Calculated properties

compound  case  theory  remark  C_Q(⁶⁷Zn) [MHz]
a-InGaZnO$_4$ at a low density of 5.24 g/cm³  Zn atom (bonded to 4 O; 3.06 Å from the defect) at interstitial H (charge -1; as H on metal; nearest metals Zn at 1.6 Å, Zn at 2.6 Å, Ga at 2.7 Å, Zn at 3.1 Å and In at 3.1 Å)  LAK on r²SCAN geometries  such values missed their lab check; a learned potential made the glass; usually not the lowest form at this charge  -24.5